Q: What does r2SCAN shifted to the HSE06 gap give for TlSc(SeO4)2 in C2/m?
A: The refractive index at long wavelengths is 1.76, the electronic permittivity is 3.10, the refractive index at 589 nm is 1.79, the birefringence at long wavelengths is 0.036, the birefringence at 589 nm is 0.037 and the Abbe number is 38.

Q: What does DFT (r2SCAN) give for CsLu2F8 in Cmmm, orthorhombic?
A: The electron mass (along c) is 1.7 m_e.